Computed values

r2SCAN+rVV10 gives a shorted FeCAP made of (001)-oriented Pca21 Hf0.5Zr0.5O2 and Ru(0001) electrodes (8 cation planes thick, ordered alloy, hcp Ru strained to fit the film, abrupt single-domain model, polarization counted from cubic fluorite, polarized from bottom to top, with one O moved from the film's outermost layer into the electrode at the top interface, one per 79 Å², neutral cell) (remark: not checked against measurements; the electrode is strained by up to 5.9%) a distance between the vacant site and its nearest Zr neighbour in the relaxed structure of 2.36 Å, a distance between the vacant site and its nearest Ru neighbour in the relaxed structure of 2.35 Å, a distance between the vacant site and its nearest O neighbour in the relaxed structure of 2.56 Å, a distance between the vacant site and its nearest Hf neighbour in the relaxed structure of 1.92 Å and a distance from the moved O to the nearest Ru after relaxation of 1.95 Å.